Computed values

Compound, Symmetry, Theory, Average nearest-neighbor distance around Zr (CN = 15) [angstrom], Average nearest-neighbor distance around Hf (CN = 15) [angstrom]
Ge4 Hf1 Pd4 Zr3, Pm, r2SCAN, 3.105, 3.098
Cu1 Fe2 Hf1 Zr1, Cc, r2SCAN, 2.966, 2.963